DFT results

Q: What does r2SCAN meta-GGA give for Ga12La2Ni (P4/nbm, tetragonal)?
A: The electric field gradient (EFG) Vzz at lanthanum nuclei is -1.42 ×10²¹ V/m², the asymmetry parameter of the electric field gradient at La is 0.38, the magnitude of the La quadrupole coupling constant is 7.08 MHz, the position of the highest-frequency peak in the lanthanum NQR spectrum is 1.49 MHz, the electric field gradient (EFG) Vzz at nickel nuclei is -1.88 ×10²¹ V/m² and the asymmetry parameter of the electric field gradient at Ni is 0.00.

Task: estimate the r2SCAN+U result for B2CrO6Y (R-3, rhombohedral).
Answer: electric field gradient (EFG) Vzz at boron nuclei 2.79 ×10²¹ V/m², asymmetry parameter of the electric field gradient at B 0.00, magnitude of the B quadrupole coupling constant 2.73 MHz, position of the highest-frequency peak in the boron NQR spectrum 1.37 MHz, electric field gradient (EFG) Vzz at oxygen nuclei -6.31 ×10²¹ V/m² and asymmetry parameter of the electric field gradient at O 0.88

Q: What does r2SCAN+rVV10 give for C9H5ClCrO3 (P2_12_12_1, orthorhombic)?
A: The electric field gradient (EFG) Vzz at chromium nuclei is 3.48 ×10²¹ V/m², the asymmetry parameter of the electric field gradient at Cr is 0.03, the magnitude of the Cr quadrupole coupling constant is 12.6 MHz, the position of the highest-frequency peak in the chromium NQR spectrum is 6.32 MHz, the electric field gradient (EFG) Vzz at chlorine nuclei is 36.8 ×10²¹ V/m² and the asymmetry parameter of the electric field gradient at Cl is 0.12.

Q: What does r2SCAN meta-GGA give for AlCoIrY2 (Imm2, orthorhombic)?
A: The electric field gradient (EFG) Vzz at aluminum nuclei is 3.27 ×10²¹ V/m², the asymmetry parameter of the electric field gradient at Al is 0.77, the magnitude of the Al quadrupole coupling constant is 11.6 MHz and the position of the highest-frequency peak in the aluminum NQR spectrum is 3.18 MHz.

Q: What does r2SCAN+rVV10 give for Br6InKZr (P-31c, trigonal)?
A: The electric field gradient (EFG) Vzz at bromine nuclei is 11.9 ×10²¹ V/m², the asymmetry parameter of the electric field gradient at Br is 0.94, the magnitude of the Br quadrupole coupling constant is 88.8 MHz and the position of the highest-frequency peak in the bromine NQR spectrum is 50.5 MHz.

Task: estimate the r2SCAN+rVV10 result for SrAuNpTe3 (Cmcm).
Answer: electric field gradient (EFG) Vzz at strontium nuclei -2.35 ×10²¹ V/m², asymmetry parameter of the electric field gradient at Sr 0.13, magnitude of the Sr quadrupole coupling constant 17.3 MHz and position of the highest-frequency peak in the strontium NQR spectrum 2.89 MHz

Q: What does r2SCAN meta-GGA give for Al5BaNi2 (Immm, orthorhombic)?
A: The electric field gradient (EFG) Vzz at barium nuclei is 8.82 ×10²¹ V/m², the asymmetry parameter of the electric field gradient at Ba is 0.80, the magnitude of the Ba quadrupole coupling constant is 50.3 MHz, the position of the highest-frequency peak in the barium NQR spectrum is 27.7 MHz, the electric field gradient (EFG) Vzz at nickel nuclei is -1.23 ×10²¹ V/m² and the asymmetry parameter of the electric field gradient at Ni is 0.48.

Task: estimate the r2SCAN meta-GGA result for CdPdTeO6 (P-31c).
Answer: electric field gradient (EFG) Vzz at cadmium nuclei -2.72 ×10²¹ V/m², asymmetry parameter of the electric field gradient at Cd 0.00, electric field gradient (EFG) Vzz at tellurium nuclei 6.00 ×10²¹ V/m², asymmetry parameter of the electric field gradient at Te 0.00, electric field gradient (EFG) Vzz at oxygen nuclei -14.2 ×10²¹ V/m² and asymmetry parameter of the electric field gradient at O 0.36

Task: estimate the r2SCAN+U result for CuMg2(PO4)2 (P-1).
Answer: electric field gradient (EFG) Vzz at copper nuclei -11.2 ×10²¹ V/m², asymmetry parameter of the electric field gradient at Cu 0.03, magnitude of the Cu quadrupole coupling constant 59.6 MHz, position of the highest-frequency peak in the copper NQR spectrum 29.8 MHz, electric field gradient (EFG) Vzz at magnesium nuclei 1.13 ×10²¹ V/m² and asymmetry parameter of the electric field gradient at Mg 0.25

Task: estimate the r2SCAN meta-GGA result for Hf3Pd3Sb4 (I-43d, cubic).
Answer: electric field gradient (EFG) Vzz at hafnium nuclei 4.51 ×10²¹ V/m², asymmetry parameter of the electric field gradient at Hf 0.00, magnitude of the Hf quadrupole coupling constant 367 MHz, position of the highest-frequency peak in the hafnium NQR spectrum 78.7 MHz, electric field gradient (EFG) Vzz at antimony nuclei -12.3 ×10²¹ V/m² and asymmetry parameter of the electric field gradient at Sb 0.00

Task: estimate the r2SCAN+U result for CdCoF6Li (C2/c, monoclinic).
Answer: electric field gradient (EFG) Vzz at lithium nuclei -0.04 ×10²¹ V/m², asymmetry parameter of the electric field gradient at Li 0.24, magnitude of the Li quadrupole coupling constant 0.039 MHz, position of the highest-frequency peak in the lithium NQR spectrum 0.020 MHz, electric field gradient (EFG) Vzz at cadmium nuclei -2.54 ×10²¹ V/m² and asymmetry parameter of the electric field gradient at Cd 0.43

Task: estimate the r2SCAN meta-GGA result for B2Rh5Sc2Zr (P4/mbm, tetragonal).
Answer: electric field gradient (EFG) Vzz at scandium nuclei 1.04 ×10²¹ V/m², asymmetry parameter of the electric field gradient at Sc 0.35, magnitude of the Sc quadrupole coupling constant 5.54 MHz, position of the highest-frequency peak in the scandium NQR spectrum 1.17 MHz, electric field gradient (EFG) Vzz at zirconium nuclei 0.83 ×10²¹ V/m² and asymmetry parameter of the electric field gradient at Zr 0.00